{"compound": "c-indium oxide", "system": "O self-interstitial (O_i), net charge -2 e", "method": "DFT-r2SCAN", "remark": "such values missed their lab check, which had only other elements", "initial-state In 3d core-level binding-energy shift relative to the perfect crystal, averaged over 3 atoms 2.1 Å from the defect center [eV]": -0.99, "initial-state In 3d core-level shift ΔEB with respect to the perfect crystal for the atom at 2.2 Å from the defect centre [eV]": -0.66, "initial-state In 3d core-level shift ΔEB with respect to the perfect crystal for the atom at 3.9 Å from the defect centre [eV]": -0.69}